| formula | system | method | remark | minimum intra-cluster Rh-Rh bond length [Å] | shortest distance to a surface N atom [Å] | qB(cluster) [e] | net Hirshfeld spin moment of the cluster [Bohr magnetons] | cluster/support interaction energy with the isolated cluster kept at its adsorbed geometry (positive for attraction) [eV] |
|---|---|---|---|---|---|---|---|---|
| 2-atom rhodium cluster on the α-cristobalite SiO2(101) surface functionalized with 4.9 NH2 groups per nm² | lowest-energy flat-lying configuration | r2SCAN+rVV10 | may include a change of the surface itself; an atom lies within the surface; the surface is metastable, as it has a lower form | 2.59 | 2.04 | -0.23 | 0.0 | 3.57 |